Simulation summary

hybrid DFT (HSE06) run on 4H-SiC, complex formed by Mg incorporated on the Si sublattice and Mg incorporated on the Si sublattice (Mg_{Si}–Mg_{Si}), 4H polytype, charge +1, spin 5/2, on the hexagonal site of Si and the quasi-cubic site of Si, about Cs symmetry, nucleus: C with 3 Si at 1.84 to 1.85 Å and 1 Mg at 2.11 Å, 3.26 Å from the atom with the most spin finished: isotropic HFCC for ¹³C = 7.75 MHz, dipolar part of the ¹³C hyperfine interaction, (A∥ − A_iso)/2 = 5.80 MHz, net unpaired spin inside the atomic Voronoi polyhedron = 0.320 electrons, PAW-sphere s spin population of the atom = 0.011 electrons, p-projected spin magnetization within the atom's PAW sphere = 0.177 electrons
DD-PBE0 on HSE06 geometries run on C [Fd-3m], complex formed by an O substitutional and a Mg substitutional (O_{C}–Mg_{C}), charge 0, spin 1, about Cs symmetry, nucleus: C with 4 C at 1.53 to 1.55 Å, 6.13 Å from the atom with the most spin, mean of 2 alike (remark: the ground state is unsure) finished: isotropic HFCC for ¹³C = 11.7 MHz, dipolar part of the ¹³C hyperfine interaction, (A∥ − A_iso)/2 = 2.33 MHz, net unpaired spin inside the atomic Voronoi polyhedron = 0.033 electrons